Task: estimate the DFT (r2SCAN) result for PdAgO<sub>2</sub> in Pmmm, no. 47 (+2% (001) biaxial strain).
Answer: calculated E<sub>gap</sub> 0.00 eV

Q: What does DFT (PBEsol) give for GaBP<sub>2</sub> in P3m1, no. 156 (+3% (0001) biaxial strain)?
A: The strain energy is 20.98 meV per atom and the average of the two in-plane principal stresses (tension taken as positive) is 6.837 GPa.